[r²SCAN] RuZr6Sb2 (P-62m), neutral Sb-site vacancy, antimony chemical potential at its upper limit: formation energy = 4.29 eV
[r²SCAN] Al3NiFe2 (Pmmm), neutral Fe-site vacancy, iron chemical potential at its upper limit: formation energy = 0.74 eV
[r²SCAN] Cu2WMoO8 (P-1), neutral O vacancy, O-rich: formation energy = 2.53 eV
[r²SCAN] Sr5Si2N6 (C2/c), neutral N vacancy, N-rich: formation energy = 3.59 eV
[r²SCAN] Al4Ni3Mn (P4/mmm), neutral Mn-site vacancy, manganese chemical potential at its upper limit: formation energy = 1.19 eV
[r²SCAN] TiBe4N4 (C2/c), neutral N-site vacancy, nitrogen chemical potential at its upper limit: formation energy = 3.56 eV
[HSE06] alpha-AlAgO2, neutral O-site vacancy, oxygen chemical potential at its upper limit: formation energy = 4.65 eV
[r²SCAN] Mn6Sr5KO18 (P6_3/mcm), neutral O-site vacancy, oxygen chemical potential at its upper limit: formation energy = 0.48 eV